{"formula": "zincblende GaAs", "case": "defect pair of As-site O and H at an interstitial site (O_As–Hᵢ), charge +1, spin 1/2, about Cs symmetry, nucleus: As with 4 Ga at 2.43 to 2.45 Å, 2.43 Å from the atom with the most spin, mean of 2 alike", "xc": "HSE06", "remark": "this charge is never the stable one; the isotropic part lacks core polarization; in a test radical the isotropic part was over 25% off the all-electron value", "isotropic part of the ⁷⁵As hyperfine interaction [MHz]": 44.1, "⁷⁵As dipolar hyperfine coupling A_dip (A∥ = A_iso + 2A_dip) [MHz]": 16.7}
{"formula": "c-In₂O₃", "case": "O-site As (As_O), charge +2, spin 1/2, about C1 symmetry, nucleus: As with 1 O at 1.79 Å and 3 In at 2.43 to 2.76 Å, part of the defect and with the most spin", "xc": "HSE06", "remark": "this charge is never the stable one; the isotropic part lacks core polarization; in a test radical the isotropic part was over 25% off the all-electron value", "isotropic part of the ⁷⁵As hyperfine interaction [MHz]": -39.9, "⁷⁵As dipolar hyperfine coupling A_dip (A∥ = A_iso + 2A_dip) [MHz]": 225}